Calculations on trigonal Nb9O (10-10) (P-3m1) with r²SCAN yield a surface energy of 2.18 J/m2. With HSE, we obtain for AgTaO3 (R-3) an energy of formation of -2.09 eV/atom. Calculations on tetragonal Pd4Cu3Hg8 (I4/mmm) with r²SCAN yield a volume of 17.4 Å³/atom. With HSE, we obtain for rhombohedral K3NaSn4O6 (R3) a calculated least direct gap of 1.62 eV and a calculated band gap with spin-orbit coupling of 1.52 eV. With r²SCAN, we obtain for orthorhombic Cu17AlP9 (100) (Pmm2) a surface energy of 0.96 J/m2. With r2SCAN+rVV10, against HSE06's band edges, we obtain for interstitial H in Cd3Sb2I6 (P-3m1) a formation energy of interstitial H⁺ at the valence-band top of 1.03 eV. With r²SCAN, we obtain for monoclinic OsIrSiP3 (110) (Pm) a surface energy of 1.57 J/m2. With HSE, we obtain for monoclinic RbKHfO2(O2) (P21/c) a calculated band gap of 5.46 eV. Calculations on cubic Li5Cu3Te4 (P-43m) with r2SCAN+rVV10 yield a net moment of 0.00 μB/atom. Calculations on monoclinic NaGdZn6Ni12O32 (Cm) with r2SCAN+U yield an energy of formation of -1.13 eV/atom. Calculations on Fe4SnSb3 (Amm2) with r²SCAN (remark: the magnetic order is undecided) yield a net moment of 1.37 μB/atom. Calculations on tetragonal Be2GeSiN4 (100) (I-4) with r²SCAN yield a surface energy of 3.80 J/m2. Calculations on rhombohedral KIr2O4 (R-3m) with r²SCAN yield an energy of formation of -1.02 eV/atom. With r²SCAN, we obtain for orthorhombic Cu7Se4 (Cmm2) a density of 7.03 g/cm³, an energy above competing phases of 65 meV/atom, a cohesive energy of 3.51 eV/atom and a states at Fermi level of 0.69 per eV per atom. Calculations on tetragonal iron antimonate (FeSbO4) (I41md) with r2SCAN+U yield a largest atomic moment of 4.00 μB, a magnetisation of 0.00 T and a lead of parallel spins over the best other order of -102 meV per magnetic atom. Calculations on monoclinic vanadium monosulfide (VS) (P2/m) with r²SCAN (remark: the magnetic order is undecided) yield a net moment of 0.00 μB/atom. With r²SCAN, we obtain for monoclinic Mg5SnV12O36 (110) (C2/m) a surface energy of 0.75 J/m2. Calculations on Ba4AgTa3O12 (R-3) with HSE yield a calculated band gap with spin-orbit coupling of 3.44 eV. With PET-MAD, on structures that it relaxed and DFT didn't, we obtain for tetragonal La4ON (001) (P4/nmm) (remark: on the LaO side of (001), N next to La, H to O) an energy of NH3's fragments side by side by a learned potential, which relaxed the structures of 0.25 eV. Calculations on tetragonal Li2AgAsS4 (211) (I-4) with r2SCAN+rVV10 (remark: may be polar) yield a surface energy of 0.55 J/m2. Calculations on a neutral missing calcium atom in tetragonal Sr4CaSi2Sb (I4/mcm) with r²SCAN yield a change of the net moment by a vacancy of -1.83 μB. With r²SCAN, we obtain for tetragonal Ti2FeCd2 (I4/mmm) (remark: the magnetic order is undecided) a net moment of 0.00 μB/atom. With r²SCAN, we obtain for trigonal NiPd2Sn6 (P-3m1) a shear modulus of 26 GPa and a Young's modulus of 72 GPa. With r2SCAN+rVV10, we obtain for rhombohedral Ru2TeS3 (0001) (R3) (remark: may be polar) a surface energy of 1.49 J/m2. Calculations on monoclinic BiCu2SbS4 (Cm) with r2SCAN+D4 yield a volume of 21.3 Å³/atom. Calculations on orthorhombic Sr8Bi12O25 (Pmm2) with r2SCANh yield a calculated band gap with spin-orbit coupling of 1.61 eV, a density of 7.33 g/cm³ and an energy above competing phases of 15 meV/atom. Calculations on orthorhombic NaCdAlAs2 (Cmc21) with r2SCAN+rVV10 yield a net moment of 0.00 μB/atom. With r²SCAN, we obtain for tetragonal Mg2Co5SiB2 (111) (P4/mbm) (no spin) a work function of 4.11 eV. Calculations on L10 PtCd with r²SCAN yield a bulk modulus of 159 GPa. With the study of a defect in HSE06 (on r2SCAN's structures), we obtain for phosphorus on the germanium site in scheelite hafnium germanate a P's donor level below the conduction-band bottom, by HSE06 of 0.59 eV, a defect's acceptor level by HSE06, above the valence-band top of 5.62 eV and a defect's deepest level by HSE06, from the nearer band edge of 0.59 eV. With r²SCAN, we obtain for hexagonal ThCo2Be3Al6 (11-20) (P6/mmm) (no spin) a surface energy of 1.63 J/m2. With r2SCAN+rVV10, we obtain for BiGeTe3 (R-3) an energy of formation of -0.19 eV/atom.